First-principles data

compound, case, method, remark, result
amorphous Ga-Zn-O with Ga:Zn = 1:1, "Ga atom (bonded to 4 O; 2.68 Å from the defect) at interstitial H (charge -1; as a hydroxyl; nearest metals Ga at 2.4 Å, Zn at 2.4 Å, Ga at 2.7 Å, Ga at 2.8 Å and Ga at 2.8 Å)", r2SCAN meta-GGA, "such values missed their lab check; a learned potential made the glass; metals trap two of the electrons, and in HSE06 such forms are almost never as stable as charge +1; includes a lasting rearrangement of the glass", ⁷¹Ga quadrupolar coupling constant C_Q 7.1 MHz; quadrupole asymmetry parameter η 0.35
InGaZnO4 in the amorphous phase, "Ga atom (bonded to 4 O; 3.51 Å from the defect) at an O vacancy (charge +2; the missing O was bonded to 1 Ga and 2 Zn; nearest metals Zn at 2.6 Å, Zn at 2.8 Å, Zn at 2.9 Å, Ga at 2.9 Å and Ga at 3.5 Å)", HSE06 on r2SCAN geometries, "such values missed their lab check; a learned potential made the glass; the sign means little, as η is near 1", ⁷¹Ga quadrupolar coupling constant C_Q -23.2 MHz
"amorphous mixed oxide of indium, gallium and zinc in the atomic proportions 2:1:2", "Ga atom (bonded to 5 O; 2.60 Å from the defect) at interstitial H (charge -1; as a hydroxyl; nearest metals Zn at 2.4 Å, Ga at 2.5 Å, Ga at 2.6 Å, In at 2.8 Å and Ga at 2.8 Å)", HSE06 on r2SCAN geometries, "such values missed their lab check; a learned potential made the glass; the structure isn't a minimum in HSE06; it may ionize in a larger cell; metals trap two of the electrons, and in HSE06 such forms are almost never as stable as charge +1; includes a lasting rearrangement of the glass", ⁷¹Ga quadrupolar coupling constant C_Q -25.5 MHz
"amorphous mixed oxide of indium, gallium and zinc in the atomic proportions 2:1:3", "Ga atom (bonded to 5 O; to 4 O without the defect; 3.12 Å from the defect) at an O vacancy holding one H (charge +1; as H on metal; the missing O was bonded to 1 In and 2 Zn; nearest metals Zn at 2.0 Å, Zn at 2.2 Å, In at 2.5 Å, Zn at 3.0 Å and In at 3.1 Å)", LAK on r2SCAN geometries, such values missed their lab check; a learned potential made the glass, ⁷¹Ga quadrupolar coupling constant C_Q 13.9 MHz
amorphous Ga-Zn-O with Ga:Zn = 5:1, "Ga atom (bonded to 5 O and 1 H; to 5 O without the defect; 1.97 Å from the defect) at interstitial H (charge -1; as H on metal; nearest metals Ga at 1.7 Å, Ga at 2.0 Å, Ga at 2.5 Å, Zn at 2.9 Å and Ga at 3.1 Å)", HSE06 on r2SCAN geometries, such values missed their lab check; a learned potential made the glass; usually not the lowest form at this charge, ⁷¹Ga quadrupolar coupling constant C_Q 13.0 MHz
amorphous In-Ga-O with In:Ga = 1:2, "Ga atom (bonded to 5 O; to 4 O without the defect; 3.44 Å from the defect) at an O vacancy holding one H (charge +1; as H on metal; the missing O was bonded to 2 In and 2 Ga; nearest metals Ga at 1.8 Å, Ga at 2.2 Å, In at 2.3 Å, In at 2.7 Å and Ga at 3.5 Å)", r2SCAN meta-GGA, such values missed their lab check; a learned potential made the glass; includes a lasting rearrangement of the glass, ⁷¹Ga quadrupolar coupling constant C_Q -18.5 MHz; quadrupole asymmetry parameter η 0.42
Ga2O3 in the amorphous phase, "Ga atom (bonded to 4 O; 3.53 Å from the defect) at an O vacancy (charge +2; the missing O was bonded to 3 Ga; nearest metals Ga at 1.7 Å, Ga at 2.0 Å, Ga at 2.0 Å, Ga at 3.0 Å and Ga at 3.5 Å)", r2SCAN meta-GGA, such values missed their lab check; a learned potential made the glass; includes a lasting rearrangement of the glass, ⁷¹Ga quadrupolar coupling constant C_Q 23.8 MHz; quadrupole asymmetry parameter η 0.85
"amorphous mixed oxide of indium, gallium and zinc in the atomic proportions 1:1:2", "Ga atom (bonded to 4 O; 3.88 Å from the defect) at an O vacancy holding two H (charge 0; as two H on metals; the missing O was bonded to 2 In and 2 Zn; nearest metals Zn at 1.8 Å, In at 2.2 Å, In at 2.4 Å, Zn at 3.0 Å and Ga at 3.4 Å)", r2SCAN meta-GGA, such values missed their lab check; a learned potential made the glass, ⁷¹Ga quadrupolar coupling constant C_Q 21.2 MHz; quadrupole asymmetry parameter η 0.35